compound & space group & theory & E_form [eV per atom] \\
\hline
Cu2HgSnTe2Se2 & Fmm2 & AM05 & -0.19 \\